Crystal & Space group & Functional & Result \\
\hline
Na2CdSnBr6 & R3 & r2SCAN & elastic stiffness constant C$_{13}$ 19.92 GPa; elastic stiffness constant C$_{33}$ 35.87 GPa; elastic stiffness constant C$_{44}$ 10.63 GPa; isotropic Poisson ratio (VRH) 0.343; longitudinal wave speed c$_{L}$ in a polycrystal 2.967 km s⁻¹; aggregate shear-wave velocity V$_{S}$ 1.451 km s⁻¹ \\
Mn$_{3}$HfP$_{2}$ & I4mm & PBEsol & elastic stiffness constant C$_{13}$ 116.6 GPa; elastic stiffness constant C$_{33}$ 323.6 GPa; elastic stiffness constant C$_{44}$ 85.04 GPa; largest on-site spin moment 2.912 μ_B; isotropic Poisson ratio (VRH) 0.279; longitudinal wave speed c$_{L}$ in a polycrystal 5.930 km s⁻¹ \\
TiSi3C4 & P-4m2 & GFN1-xTB (tight binding) & elastic stiffness constant C$_{13}$ 133.3 GPa; elastic stiffness constant C$_{33}$ 259.1 GPa; elastic stiffness constant C$_{44}$ 83.73 GPa; isotropic Poisson ratio (VRH) 0.299; longitudinal wave speed c$_{L}$ in a polycrystal 9.512 km s⁻¹; aggregate shear-wave velocity V$_{S}$ 5.090 km s⁻¹ \\
ZnHf$_{2}$N & R$\bar{3}$m & HSE06 & elastic stiffness constant C$_{13}$ 84.72 GPa; elastic stiffness constant C$_{33}$ 239.3 GPa; elastic stiffness constant C$_{44}$ 94.40 GPa; isotropic Poisson ratio (VRH) 0.233; longitudinal wave speed c$_{L}$ in a polycrystal 4.878 km s⁻¹; aggregate shear-wave velocity V$_{S}$ 2.879 km s⁻¹ \\
CdBeGe$_{2}$P$_{4}$ & I$\bar{4}$ & PBEsol & elastic stiffness constant C$_{13}$ 58.38 GPa; elastic stiffness constant C$_{33}$ 127.6 GPa; elastic stiffness constant C$_{44}$ 61.17 GPa; isotropic Poisson ratio (VRH) 0.251; longitudinal wave speed c$_{L}$ in a polycrystal 5.915 km s⁻¹; aggregate shear-wave velocity V$_{S}$ 3.409 km s⁻¹ \\
GaAlS2 & P-6m2 & rVV10 & elastic stiffness constant C$_{13}$ 12.01 GPa; elastic stiffness constant C$_{33}$ 42.13 GPa; elastic stiffness constant C$_{44}$ 9.44 GPa; isotropic Poisson ratio (VRH) 0.260 \\
Pt$_{4}$Zr$_{3}$P$_{4}$ & I$\bar{4}$2m & PBEsol & elastic stiffness constant C$_{13}$ 113.3 GPa; elastic stiffness constant C$_{33}$ 166.5 GPa; elastic stiffness constant C$_{44}$ 51.63 GPa; isotropic Poisson ratio (VRH) 0.365; longitudinal wave speed c$_{L}$ in a polycrystal 4.450 km s⁻¹; aggregate shear-wave velocity V$_{S}$ 2.054 km s⁻¹ \\
KSbS2 & P-3m1 & HSE06 & elastic stiffness constant C$_{13}$ 23.01 GPa; elastic stiffness constant C$_{33}$ 79.80 GPa; elastic stiffness constant C$_{44}$ 20.58 GPa; isotropic Poisson ratio (VRH) 0.268; longitudinal wave speed c$_{L}$ in a polycrystal 4.597 km s⁻¹; aggregate shear-wave velocity V$_{S}$ 2.590 km s⁻¹ \\